Computed values

Task: estimate the PBE result for W2GeSi3 in Amm2.
Answer: softest optical mode frequency at q = 0 (negative if unstable) 134.2 1/cm

Task: estimate the MACE-MPA-0 (machine-learned potential) result for tetragonal ScBS$_{3}$ in I-4m2.
Answer: softest optical mode frequency at q = 0 (negative if unstable) 64.63 1/cm

Task: estimate the PET-OMat-S (machine-learned potential) result for trigonal PdAgCuIn in P3m1.
Answer: softest optical mode frequency at q = 0 (negative if unstable) 61.27 1/cm

Q: What does SevenNet-0 (machine-learned potential) give for monoclinic NaLaCd$_{4}$P$_{4}$ in P2/m?
A: The softest optical mode frequency at q = 0 (negative if unstable) is 50.90 1/cm.

Q: What does PET-OMat-S (machine-learned potential) give for trigonal AuCuSnBi in P3m1?
A: The softest optical mode frequency at q = 0 (negative if unstable) is 61.38 1/cm.

Task: estimate the PBEsol result for rhombohedral Ge$_{3}$C in R3m.
Answer: softest optical mode frequency at q = 0 (negative if unstable) 76.30 1/cm

Task: estimate the MACE-MPA-0 (machine-learned potential) result for rhombohedral CdZn$_{4}$S$_{4}$Te in R3m.
Answer: softest optical mode frequency at q = 0 (negative if unstable) 30.55 1/cm

Q: What does PBEsol give for monoclinic Cu$_{3}$In$_{2}$AlO$_{6}$ in C2/m?
A: The softest optical mode frequency at q = 0 (negative if unstable) is 72.47 1/cm.

Task: estimate the MACE-MPA-0 (machine-learned potential) result for orthorhombic TaWGe$_{2}$Si$_{2}$ in Amm2.
Answer: softest optical mode frequency at q = 0 (negative if unstable) 113.3 1/cm

Q: What does PET-OMat-S+D3(BJ) (machine-learned potential) give for trigonal NaCaLaI$_{6}$ in P312?
A: The softest optical mode frequency at q = 0 (negative if unstable) is 26.45 1/cm.

Task: estimate the PET-OMat-S (machine-learned potential) result for HfZrVN3 in P3m1.
Answer: softest optical mode frequency at q = 0 (negative if unstable) 114.4 1/cm

Task: estimate the MACE-MPA-0 (machine-learned potential) result for cubic MnCoSn$_{2}$ in Fm-3m (remark: not the ground state).
Answer: softest optical mode frequency at q = 0 (negative if unstable) -57.98 1/cm